SrRhZn (P4/nmm), (100) slab, 11.2-Å-thick slab by HSE (remark: doubtful) => electronic density of states near the Fermi level (within about 0.2 eV) 0.401 states/eV per atom
Ba2LuWO6 (Fm-3m), Y_Lu center, 1 of 4 replaced by MS-B86bl => electronic density of states near the Fermi level (within about 0.4 eV) 0.307 states/eV per atom
SrRhCoSi2 (I-4m2), (100) slab, 8.0-Å-thick slab by GGA-PBEsol => electronic density of states near the Fermi level (within about 0.2 eV) 0.568 states/eV per atom
ScZr5Zn4 (P4/mmm), (110) slab, 6.9-Å-thick slab by r²SCAN => mean nearest-neighbour (NN) spacing 2.842 Å, film thickness (nucleus to nucleus) 4.861 Å, minimum atomic pair distance r_min 2.689 Å
In2GaAl5N8 (Cm), Ga_In⁰ center (site 1 of 2), 32-atom supercell, referenced to the pure elements by BLYP (remark: doubtful: it includes the strain energy of another functional's geometry) => formation energy E_f -1.86 eV
MnAu2Al (P63/mmc), neutral Au vacancy, 32-atom cell by r²SCAN => electronic density of states near the Fermi level (within about 0.4 eV) 0.325 states/eV per atom, degree of spin polarisation around EF -12.82 %, net spin magnetisation per cell 34.49 Bohr magnetons, largest on-site spin moment 4.450 Bohr magnetons
β-WB, vanadium-on-W substitution, 1 of 14 replaced by GGA-PBEsol => electronic density of states near the Fermi level (within about 0.4 eV) 0.386 states/eV per atom
SrCo2Sb2 (I4/mmm), (101) slab, 8.0-Å-thick slab by r²SCAN => surface energy γ 0.71 J m⁻²
SrPtGe3 (I4mm), (100) surface, 6.7 Å film by GGA-PBEsol => surface energy γ 0.89 J m⁻²
KBaVF6 (P3m1), neutral Cu interstitial, 27-atom cell, from the pure elements by HSE (remark: doubtful: it includes the strain energy of another functional's geometry) => formation energy E_f 3.54 eV
Sc5SeS5 (P-1) by OFR2 => electronic density of states near the Fermi level (within about 0.4 eV) 0.390 states/eV per atom
GaAl4As5 (I-4m2), (100) slab, 6.0-Å-thick slab by GGA-PBEsol => ionization potential (IP) 5.30 eV
Bi2InO4F (C2/m), (010) slab, 5.1-Å-thick slab by r²SCAN => ionization potential (IP) 5.56 eV
MnGaAl (P4_2/mmc), V_Mn⁰ center, 24-atom supercell, referenced to the pure elements by GGA-PBEsol => formation energy E_f 1.30 eV
BaLa5S8 (I-4), Ba_La⁰ center (site 1 of 2), 28-atom simulation cell by r2SCAN+D4 => electronic density of states near the Fermi level (within about 0.4 eV) 0.542 states/eV per atom
InMnF3 (Ama2), (100) slab, 4.1-Å-thick slab by GGA-PBEsol (remark: not the ground state) => ionization potential (IP) 5.27 eV
MnPt7Ge2 (I4/mmm), (100) surface, 3.9 Å film by r²SCAN => surface energy γ 1.75 J m⁻²
LaNi2Zn5, (010) thin film, thickness ≈ 7 Å, indices referred to the ordered cell, Cd substituted for the outermost Zn by HSE => work function 3.58 eV
MnSb2S4 (P-1), Br_S center (site 2 of 4), 1 of 16 replaced by rVV10 (remark: not the ground state; doubtful: the moment doesn't fit the electron count, so bands are partly filled on this k-mesh) => theoretical maximum bandgap in the neighbourhood of the Fermi energy 0.260 eV, theoretical gap between the highest occupied and lowest unoccupied levels 0.000 eV; vs lab value: undoped MnSb2S4 (phase not stated): band gap 1.0 eV (600 to 750 K, thermal gap, electrical conductivity)
Ba2NdCu2NbO8 (P4/mmm), Sr substituting for Ba, 1 in 4 by SOGGA (remark: doubtful: it includes the strain energy of another functional's geometry) => substitution energy E_sub 0.25 eV
Pb3CdS2Se2 (R-3m), (11-20) slab, 8.3-Å-thick slab by PET-MAD-S 1.6 (machine-learned potential) => surface energy γ 0.25 J m⁻²
HfPtNiZn (I-4m2), (100) surface, 9.9 Å film by HSE => theoretical band gap 0.00 eV
ScInS2 (R-3m), (11-20) slab, 7.4-Å-thick slab by GGA-PBEsol => theoretical smallest valence-to-conduction band gap at the same k-point 1.385 eV
TaRhCu4 (F-43m), Pt_Rh center, 1 of 4 replaced by r²SCAN => unit-cell edge length a 6.715 Å, average nearest-neighbor distance at the 16-coordinate dopant site 2.824 Å, relative change in volume per atom 0.379 %